First-principles data

Calculations on Be3Cd4O12Si3Te [P-43n] with r2SCAN yield an electrons per atom (filled shells, Cd 4d) of 9.9, a band centre from the valence band top (filled shells, Cd 4d) of -6.38 eV, an electrons per atom (filled shells, Si 3p) of 0.9, a band centre from the valence band top (filled shells, Si 3p) of -4.00 eV, an electrons per atom (filled shells, O 2p) of 5.2 and a band centre from the valence band top (filled shells, O 2p) of -2.56 eV.
With r2SCAN+rVV10, we obtain for BiEuSb [Cmcm] a sizes of spin moments (with spin-orbit coupling, Eu) of 6.81 μB.
With r2SCAN, we obtain for Ba3F10Nb [Cmcm] a distance to the next valence band of its spin of 0.00 eV.
With r2SCAN+rVV10, we obtain for RbPbLaCl6 [P-31c] a nearest neighbours (La–Cl) of 2.80 Å, a nearest neighbours (Pb–Cl) of 2.89 Å and a nearest neighbours (Rb–Cl) of 3.25 Å.
Calculations on NaBS4O14 [P21/c] with r2SCAN yield a formation energy of -1.52 eV/atom.
With r2SCAN, we obtain for GaNb2Pd9 [P4/mmm] a colour CIELAB (L*) of 84, a colour CIELAB (a*) of -1, a colour CIELAB (b*) of 2 and a colour CIELAB (C*) of 3.
With r2SCAN, we obtain for Al4Ba2GaIn3 [P-4m2] an electrons per atom (filled shells, Ga 4s) of 1.2, a band centre from the Fermi level (filled shells, Ga 4s) of -6.00 eV, an electrons per atom (filled shells, Ga 4p) of 2.2, a band centre from the Fermi level (filled shells, Ga 4p) of -2.92 eV, an electrons per atom (filled shells, Al 3p) of 2.2 and a band centre from the Fermi level (filled shells, Al 3p) of -3.09 eV.
With HSE06, we obtain for C9H9N3O6 [P-1] a calculated least direct gap of 3.44 eV and a calculated band gap with spin-orbit coupling of 3.42 eV.